{"formula": "trigonal ScHf3C2Te2", "sg": "No. 156", "xc": "DFT (r2SCAN)", "density of states within about 0.2 eV of the Fermi level [states/eV per atom]": 0.300}
{"formula": "monoclinic Rh-Cu-Al compound RhCu4Al5", "sg": "No. 12", "case": "+4.5% (010) biaxial strain", "xc": "optB86b-vdW", "density of states within about 0.2 eV of the Fermi level [states/eV per atom]": 0.296}
{"formula": "rhombohedral V-Ru-Ir compound V2Ru3Ir3", "sg": "No. 166", "case": "shear strain of +1.8% between the [0001] and [11-20] directions", "xc": "PBEsol+SOC", "density of states within about 0.2 eV of the Fermi level [states/eV per atom]": 0.784}
{"formula": "Ni3Fe4", "sg": "I4/mmm", "xc": "DFT (PBEsol)", "density of states within about 0.2 eV of the Fermi level [states/eV per atom]": 1.082, "spin polarisation near the Fermi level [%]": -66.02, "largest spin moment on one atom [μB]": 2.595}
{"formula": "monoclinic Pb2WTiO6 (lead tungsten titanium oxide)", "sg": "No. 12", "xc": "DFT (PBEsol)", "density of states within about 0.2 eV of the Fermi level [states/eV per atom]": 0.383}
{"formula": "orthorhombic Li2AgSb (lithium silver antimonide)", "sg": "No. 38", "xc": "DFT (PBEsol)", "density of states within about 0.2 eV of the Fermi level [states/eV per atom]": 0.350, "mean Fermi velocity [10⁵ m/s]": 3.700}
{"formula": "LaYNi4Ga2", "sg": "P-6m2", "case": "+2.4% biaxial strain in the (0001) plane", "xc": "DFT (LDA)", "density of states within about 0.2 eV of the Fermi level [states/eV per atom]": 0.590, "energy relative to the unstrained cell [meV/atom]": 12.83, "mean in-plane stress, positive in tension [GPa]": 5.323}
{"formula": "tetragonal W-Pd compound WPd7", "sg": "No. 139", "xc": "hybrid DFT (HSE06)", "density of states within about 0.2 eV of the Fermi level [states/eV per atom]": 0.445}
{"formula": "monoclinic Sr2TiIrO6 (strontium titanium iridium oxide)", "sg": "No. 12", "case": "with the lattice vectors of Sr2HfIrO6", "xc": "hybrid DFT (HSE06)", "density of states within about 0.2 eV of the Fermi level [states/eV per atom]": 0.362}
{"formula": "NaErTe2", "sg": "R-3m", "xc": "hybrid DFT (HSE06)", "density of states within about 0.2 eV of the Fermi level [states/eV per atom]": 0.930, "spin polarisation near the Fermi level [%]": -78.18, "largest spin moment on one atom [μB]": 2.645}
{"formula": "Fe2Ni5Zn", "sg": "I4/mmm", "xc": "DFT (PBEsol)", "density of states within about 0.2 eV of the Fermi level [states/eV per atom]": 0.835, "spin polarisation near the Fermi level [%]": -50.16, "largest spin moment on one atom [μB]": 2.550}
{"formula": "hexagonal CrB (chromium boride)", "sg": "No. 194", "xc": "DFT (LDA)", "density of states within about 0.2 eV of the Fermi level [states/eV per atom]": 0.669, "mean Fermi velocity [10⁵ m/s]": 2.858}
{"formula": "orthorhombic Cd-La-Ni compound Cd2LaNi", "sg": "No. 63", "case": "uniaxial strain ε = +0.75% along [010]", "xc": "DFT (r2SCAN)", "density of states within about 0.2 eV of the Fermi level [states/eV per atom]": 0.457, "energy relative to the unstrained cell [meV/atom]": 0.231, "uniaxial stress, positive in tension [GPa]": 0.683}
{"formula": "tetragonal ZrNbCr2Ge2 (zirconium niobium chromium germanide)", "sg": "No. 99", "xc": "v2-sregTM", "density of states within about 0.2 eV of the Fermi level [states/eV per atom]": 1.058, "spin polarisation near the Fermi level [%]": 33.91, "largest spin moment on one atom [μB]": 0.419}
{"formula": "Ga4As3N", "sg": "Pm-3m", "xc": "LAK", "remark": "doubtful", "density of states within about 0.2 eV of the Fermi level [states/eV per atom]": 0.434}
{"formula": "cubic WInCl6 (tungsten indium chloride)", "sg": "No. 216", "xc": "vdW-DF3-opt1", "density of states within about 0.2 eV of the Fermi level [states/eV per atom]": 0.928}